When gaseous OsO3F2 (name: difluorotrioxoosmium) is calculated with ωB97M-V without VV10//ωB97X-D3(BJ) (remark: not checked against measurements), the α$_{iso}$ (static, electronic) is 7.61 Å3.

We ran DFT-r2SCAN on ZnO (wurtzite), Ca content 8.33% of cation sites ((0001) film, -2% epitaxial strain, one Zn$_{44}$Ca$_{4}$O$_{48}$ SQS supercell, single-domain state) (remark: the same calculation in r2SCAN+rVV10 missed its lab check) and found that its substrate-clamped piezoelectric constant d$_{33}$,f in the out-of-plane direction is 4.85 pm/V.

When a Fe$_{i}$ center in zinc-blende boron nitride (defects of charge +2 at 1 × 10²⁰ cm⁻³, no scattering by free electrons or holes) is calculated with HSE06 (partly with r2SCAN force constants) + T-matrix and Boltzmann transport (remark: the same calculation in r2SCAN missed its lab check on dopants that give free carriers; the defect's scattering is probably a little low; from a small supercell, whose images affect the defect strongly; rough, as a distortion around the defect is nearly unstable), the mean phonon-defect scattering rate at 3 THz (force-constant perturbation only) is 68 ns⁻¹, the mean phonon-defect scattering rate at 4 THz (force-constant perturbation only) is 1200 ns⁻¹, the mean phonon-defect scattering rate at 6 THz (force-constant perturbation only) is 340 ns⁻¹, the mean phonon-defect scattering rate at 8 THz (force-constant perturbation only) is 39 ns⁻¹, the mean phonon-defect scattering rate at 12 THz (force-constant perturbation only) is 150 ns⁻¹ and the mean phonon-defect scattering rate at 16 THz (force-constant perturbation only) is 140 ns⁻¹.

We ran r2SCAN+rVV10 on monoclinic (P21/c) HfO2 with Mg on 6.25% of the cation sites and compensating vacancies on 3.12% of the O sites (stress-free, one quasi-random Hf30Mg2O62 cell) (remark: not checked against measurements) and found that its bulk modulus (Voigt–Reuss–Hill average) is 210 GPa and its modulus of rigidity (Hill average) is 99 GPa.

We ran transition-state theory on ωB97M-V//r2SCAN+rVV10 on the reaction O-H* + Hf(NMe2)4 → O-Hf(NMe2)3* + HNMe2 (Hf(NMe2)4 = tetrakis(dimethylamido)hafnium) at a full inhibitor layer of methoxytrimethylsilane (bound by SiMe3(OMe) + H* → SiC3H9* + CH4O; 2.5 per nm²), less one molecule per cell, on non-crystalline HfO$_{2}$ with 6.7 surface OH groups per square nanometer (1.19 nm² supercell, gas pressure 10 Pa) (remark: not checked against measurements; from a constrained structure, not a true saddle; one patch of a glass that a learned potential made; with estimated vibrations) and found that its log10 of the rate constant from the adsorbed state in s⁻¹ at 250 °C is 12.2, its log10 k$_{r}$ (reverse reaction, k$_{r}$ in s⁻¹) at 250 °C is 9.6 and its log10 of the reactive uptake coefficient at 250 °C is 0.0.

We ran transition-state theory on ωB97M-V//PBE0-D3(BJ) on the gas-phase reaction GaMe2(NHMe) → GaHMe2 + HN=CH2 (remark: not checked against measurements) and found that its log10 of the HPL rate constant k∞ in s⁻¹ at 200 °C is -5.8, its log10 of the HPL rate constant k∞ in s⁻¹ at 300 °C is -2.5 and its log10 of the HPL rate constant k∞ in s⁻¹ at 400 °C is -0.2.

We ran one-shot HSE06 on r2SCAN+rVV10 orbitals and geometries on a Pca2_1 Hf$_{0.5}$Zr$_{0.5}$O$_{2}$ (001) slab in vacuum (6 cation layers) (polar axis c, Hf and Zr in alternate planes, 1×2 cell, with 2 × (OH⁻ added on the positive face and H⁺ added on the negative face), doped with 1 Ti for Hf per 53 Å² cell, dopants in the outermost cation layer at the polarization's negative face) (remark: the same calculation in r2SCAN+rVV10 missed its lab check) and found that its segregation energy relative to the slab center (negative = favorable) is -0.701 eV per Ti.

We ran RPBE//rev-vdW-DF2 on the transfer of one hydrogen atom from adsorbed HCO to the Mo/N-terminated β-Mo$_{2}$N(001) surface to leave adsorbed CO (remark: not checked against measurements) and found that its reaction energy at infinite separation of the adsorbed species is -0.23 eV.

When gaseous TeF3 (name: tellurium trifluoride) is calculated with binary-encounter-Bethe (BEB) theory on Hartree-Fock orbitals with an ωB97M-V threshold (remark: not checked against measurements), the maximum total electron-impact ionization cross section is 6.37 Å² and the electron energy at the ionization cross section maximum is 105 eV.

We ran r2SCAN+rVV10 on the reaction O-Hf(NEt2)3* → O-HfH(NEt2)2* + EtN=CHMe (β-hydride elimination; following O-H* + Hf(NEt2)4 → O-Hf(NEt2)3* + HNEt2; the grafted Hf is bonded to one O and one OH of the surface) on α-cristobalite SiO$_{2}$(101) with single silanols (one OH per surface Si) at 4.9 per nm² (1.63 nm² supercell) and found that its q$_{B}$(reacting Hf, TS) is 2.45 e, its q$_{B}$(reacting N, TS) is -1.27 e, its q$_{B}$(reacting C, TS) is 0.02 e and its q$_{B}$(reacting H, TS) is 0.32 e.

We ran r2SCAN+rVV10 on a vacuum-separated ZrO$_{2}$ (101) slab containing 5 cation planes and constructed from the tetragonal structure (space group P42/nmc) (orientation given for a 3.6 × 3.6 × 5.2 Å bulk cell, top and bottom each with 1 × (O exchanged for 2 F) per 45 Å²) (remark: not checked against measurements) and found that its interlayer spacing between cation layers 1 and 2 (numbered from the surface, averaged over both faces) is 2.952 Å and its interlayer spacing between cation layers 2 and 3 (numbered from the surface, averaged over both faces) is 2.962 Å.

We ran B2GP-PLYP-D3(BJ)//ωB97X-D3(BJ) on the gas-phase dissociative electron attachment e⁻ + Ta(OMe)4 → Ta(OMe)3 + OCH3⁻ (remark: not checked against measurements) and found that its E$_{th}$ (thermochemical, 0 K) is 2.33 eV.

When an O atom (bonded to 2 In and 1 Ga; 3.77 Å from the defect) at an O vacancy holding one H (charge +1; as H on metal; the missing O was bonded to 2 Ga and 1 Zn; nearest metals Ga at 1.8 Å, Ga at 2.0 Å, Zn at 2.7 Å, Zn at 2.9 Å and Zn at 3.2 Å) in amorphous InGaZnO$_{4}$ cooled from the melt at 3 K/ps is calculated with DFT-r2SCAN (remark: such values missed their lab check; a learned potential made the glass), the ¹⁷O quadrupolar coupling constant C_Q is 5.74 MHz and the quadrupole asymmetry parameter η is 0.16.

We ran transition-state theory on r2SCAN+rVV10 on the reaction Ta(NMe2)5 → Ta(NMe2)4* + NMe2* (Ta(NMe2)5 = pentakis(dimethylamido)tantalum) at a full inhibitor layer of bis(dimethylamino)dimethylsilane (bound by SiMe2(NMe2)2 → SiC4H12N* + C2H6N*; 1.3 per nm²), less one molecule per cell, on clean W(110) surface (1.48 nm² supercell, gas pressure 10 Pa) (remark: not checked against measurements; with estimated vibrations) and found that its Arrhenius E$_{a}$ of the reaction from the adsorbed state at 250 °C is 0.69 eV, its log10 of the frequency factor for reaction of the adsorbed molecule in s⁻¹ at 250 °C is 9.6, its log10 of the rate constant from the adsorbed state in s⁻¹ at 250 °C is 2.9, its log10 k$_{r}$ (reverse reaction, k$_{r}$ in s⁻¹) at 250 °C is -3.9 and its log10 of the reactive uptake coefficient at 250 °C is -5.9.

We ran transition-state theory on rev-vdW-DF2//r2SCAN+rVV10 on the reaction O-H* + MoO2Cl2 → O-MoO2Cl* + HCl (first ligand exchange) on bixbyite In$_{2}$O$_{3}$(111) ALD starting surface with 3.4 bridging hydroxyls (OH) per nm² (1.78 nm² supercell) (remark: r2SCAN+rVV10 missed its lab check on barriers; a more strongly bound state lies off this path; the products lie above the transition state) and found that its base-10 logarithm of the rate constant (s⁻¹) at 100 °C, with the adsorbed state as the initial state is 5.7, its base-10 logarithm of the rate constant (s⁻¹) at 200 °C, with the adsorbed state as the initial state is 7.3, its base-10 logarithm of the rate constant (s⁻¹) at 300 °C, with the adsorbed state as the initial state is 8.3 and its base-10 logarithm of the rate constant (s⁻¹) at 400 °C, with the adsorbed state as the initial state is 8.9.

We ran DFT (LDA) on Al$_{0.75}$Sc$_{0.25}$N (wurtzite), Y content 16.7% of cation sites ((0001) film, +2% epitaxial strain, one Al$_{28}$Sc$_{12}$Y$_{8}$N$_{48}$ SQS supercell, single-domain state) (remark: not checked against measurements) and found that its e$_{33}$ is 3.57 C/m², its e$_{31}$ is -0.83 C/m², its e$_{15}$ is -0.18 C/m² and its e$_{31}$,eff of a substrate-clamped thin film is -3.99 C/m².

We ran r2SCAN+rVV10 on the reaction MeSH → CH3S* + H* (by C-H scission, with the H going to the surface's N; MeSH = methanethiol) on bare TiN(100) surface (surface cell area 1.16 nm²) (remark: not checked against measurements) and found that its E(adsorbed products) − E(separated reactants) is 0.17 eV.

We ran DFT (LDA) on Fe-doped, O-deficient tetragonal HfO$_{2}$ (P42/nmc) with Fe on 6.25% of cation sites and compensating vacancies on 1.56% of O sites (fully relaxed, single Hf$_{30}$Fe$_{2}$O$_{63}$ SQS) (remark: the same calculation in r2SCAN+rVV10 missed its lab check; the tetragonal cell is distorted, and is tetragonal only on average) and found that its ΔE relative to the polar Pca2_1 phase is 23.0 meV per formula unit.

We ran r2SCAN on rescaled PBEsol geometries on an isolated [111] wire in vacuum, 1.26 nm in diameter, of cobalt monoaluminide (CoAl) [Pm$\bar{3}$m, #221] (54-atom Al$_{27}$Co$_{27}$ repeat unit) (remark: this method missed its lab check on elements' work functions) and found that its Φ is 4.72 eV.

When LuMo$_{6}$Se$_{8}$ [R$\bar{3}$, #148] (r2SCAN lattice parameters and atomic positions) is calculated with HSE06 + Boltzmann transport with a constant mean free path (remark: the same calculation in r2SCAN missed its lab check; the mean Hall coefficient's sign depends on the scattering that is assumed; so anisotropic that a polycrystal's value can lie far from the mean), the weak-field ordinary Hall coefficient at 295 K with the magnetic field along the a axis is 9.48 ×10⁻¹⁰ m³/C, the low-field ordinary R$_{H}$ (295 K, H ∥ c) is -30.7 ×10⁻¹⁰ m³/C and the direction-averaged ordinary low-field Hall coefficient R$_{H}$ at 295 K (negative for electrons) is -3.91 ×10⁻¹⁰ m³/C.

We ran ωB97M-V//ωB97X-D3(BJ) on gaseous IrCp(py) (name: (cyclopentadienyl)(pyridine)iridium) and found that its cation relaxation energy (E$_{rearranged}$ − E$_{neutral}$ geometry) is -0.78 eV.

When an added carbon atom in amorphous Ru$_{50}$Ta$_{50}$ (energetically preferred site, mean of the cells) is calculated with DFT-r2SCAN (remark: a learned potential made the glass), the distance from C to the nearest host atom is 2.13 Å and the coordination number of C is 6.3.

When gaseous InCl3(py) (name: trichloro(pyridine)indium) is calculated with ωB97X-D3(BJ), the vibrational zero-point energy is 2.596 eV.

We ran DLPNO-CCSD(T)/CBS//B3LYP-D4 plus ωB97M-V/SMD solvation with no outer waters on the aqueous complexation reaction [Zr(OH)$_{2}$(H$_{2}$O)$_{6}$]2+ + C$_{2}$H$_{4}$O$_{2}$ = [Zr(C$_{2}$H$_{3}$O$_{2}$)(OH)(H$_{2}$O)$_{6}$]2+ + H$_{2}$O (ligand, in any protonation state: acetate) (remark: not checked against measurements, and ωB97M-V/SMD's mean absolute error on binding constants is 8.1 log units) and found that its log10(K$_{eq}$) at T = 25 °C is 0.9.

We ran ωB97M(2)//ωB97M-V on the gas-phase reaction MoHBr3 → MoBr2 + HBr (remark: not checked against measurements; the products need a change of spin) and found that its enthalpy of activation, ΔH‡, at T = 298 K for one step is 258.1 kJ/mol.

We ran PBEsol on r2SCAN geometries on the N PKA in aluminium nitride (AlN) [P6$_{3}$mc, #186] (wurtzite phase, primary knock-on atom with 4 Al nearest neighbors, 192-atom simulation cell, T = 0 K, initial velocity along [0.11 0.08 -0.19 -1], 10° from the vector to a nearest neighbor, aimed 0.3 Å wide of the Al atom 1.9 Å ahead, one 51.4 eV recoil event) (remark: not checked against measurements) and found that its stored defect energy after relaxation is 8.78 eV.

When zirconium boride (ZrB$_{2}$) [P6/mmm, #191] (AlB$_{2}$-type crystal, [0001] shear loading on (11$\bar{2}$0), cell otherwise free to relax) is calculated with DFT-r2SCAN, the stored elastic energy under 21% shear deformation is 328.7 meV atom⁻¹.

When the surface reaction RuO$_{2}$_ads → RuO_ads + O_ads on single-crystal Ru(0001) is calculated with optB88-vdW//rev-vdW-DF2 (remark: this method puts whole depositions too far uphill), the reaction energy at infinite separation of the adsorbed species is -0.41 eV.

When Au on Si's site in beta-Si3N4 [P63/m] (charge +1, spin 1, about C1 symmetry, nucleus: Si with 4 N at 1.70 to 1.76 Å, 1.76 Å from the atom with the most spin) is calculated with r2SCAN on HSE06 geometries, the integrated spin magnetization in the atom's Voronoi volume is 0.007 electrons.

When a stack of Al2O3 on 4H-SiC(0001) (interface 2, the C face, (000-1), of 4H-SiC against Al2O3) is calculated with HISS (remark: one small model of the interface; the same calculation in HSE06 missed its lab check), the valence band offset (VBM of 4H-SiC less that of amorphous Al2O3) is 2.78 eV and the conduction band offset (CBM of amorphous Al2O3 less that of 4H-SiC) is 0.06 eV.

We ran r2SCAN+SOC + Boltzmann transport with a constant mean free path on CuPtAsS$_{2}$ [Cmc2$_{1}$, #36] (r2SCAN cell and atomic positions, with b > c > a) (remark: the same calculation in r2SCAN missed its lab check; its Fermi surface is small, so slight doping could change this greatly; it has a gap, or nearly one, in some functional, so may be no metal) and found that its apparent charge-carrier density from the modulus of the mean Hall constant at 295 K is 0.0258 ×10²² cm⁻³ and its ratio of Hall mobility to mean free path (in nm) at 295 K is 4.95 cm² V⁻¹ s⁻¹.

We ran rev-vdW-DF2 on the surface reaction CH$_{3}$CHCH$_{3}$* → CH$_{3}$CHCH$_{2}$* + H* on the Al-terminated γ-TiAl(110) surface and found that its C-H separation at the saddle point for the dissociating bond is 1.47 Å, its ν$_{imag}$ of the transition state (magnitude, slab frozen) is 946 cm⁻¹, its net Bader charge of the adsorbate at the transition state is -0.87 e and its zero-point energy contribution to the forward activation barrier is -0.16 eV.